Calculated properties

DFT-HSE06 gives tetragonal ordered Ta0.5Nb2.5Si (space group P-4m2, tetragonal) a bulk modulus of 199 GPa. DFT-PBEsol predicts that cubic Ba2AlBiO6 (space group Fm-3m, cubic) has a bulk modulus of 141 GPa. DFT-PBEsol predicts that VPdS2 (space group R-3m) has a bulk modulus of 130 GPa. DFT-PBEsol gives cubic Y6In2O (space group Fm-3m, cubic) a bulk modulus of 67 GPa. DFT-PBEsol gives cubic IrAgCuGa (space group F-43m, cubic) a bulk modulus of 189 GPa. SevenNet-l3i5 (machine-learned potential) gives orthorhombic Rb4Br2IClF4 (space group Amm2, orthorhombic) a bulk modulus of 15 GPa. DFT-PBEsol predicts that Au2Hg2Sc2TeS5 (space group P1) has a bulk modulus of 27 GPa. DFT-r2SCAN gives trigonal Th2As2Se (space group P-3m1, trigonal) a bulk modulus of 79 GPa. DFT-PBEsol predicts that monoclinic Zn2SnGeN4 (space group Pc, monoclinic) has a bulk modulus of 162 GPa. PET-MAD-S 1.6+D3(BJ) (machine-learned potential) gives monoclinic Cs3La2ScS6 (space group Cm, monoclinic) a bulk modulus of 42 GPa. DFT-PBEsol predicts that WNi3 (space group Pm-3n) has a bulk modulus of 270 GPa. DFT-r2SCAN predicts that Ti2S (space group P63/mmc) has a bulk modulus of 133 GPa. DFT-HSE06 gives orthorhombic KNaCa2Cl2Br4 (space group Amm2, orthorhombic) a bulk modulus of 18 GPa. DFT-PBEsol predicts that tetragonal ZrZnBi (space group I4/mmm, tetragonal) has a bulk modulus of 74 GPa. PET-OMat-S (machine-learned potential) gives triclinic AuAlSeS (space group P-1, triclinic) a bulk modulus of 64 GPa. DFT-r2SCAN predicts that monoclinic In6N2AsPSb2 (space group Cm, monoclinic) has a bulk modulus of 61 GPa. DFT-PBEsol gives orthorhombic Sr2PdGe (space group Amm2, orthorhombic) a bulk modulus of 40 GPa. rVV10 predicts that monoclinic Zn2MoWS8 (space group P2, monoclinic) has a bulk modulus of 38 GPa. DFT-PBEsol predicts that trigonal Mg3Zn3S2Te4 (space group P3m1, trigonal) has a bulk modulus of 47 GPa. PET-OMAD-S (machine-learned potential) gives Ti2AuB2 (space group Cmmm) a bulk modulus of 187 GPa. MACE-MPA-0 (machine-learned potential) predicts that monoclinic NaLa2AgTe4 (space group P2/m, monoclinic) has a bulk modulus of 30 GPa. PET-OMat-S (machine-learned potential) predicts that orthorhombic Rb2CuAuC4 (space group Pmmm, orthorhombic) has a bulk modulus of 30 GPa. PET-OMAD-S (machine-learned potential) gives tetragonal InAl4N3As2 (space group I-4m2, tetragonal) a bulk modulus of 122 GPa. DFT-PBEsol predicts that monoclinic In2SiGeO7 (space group P2_1, monoclinic) has a bulk modulus of 135 GPa.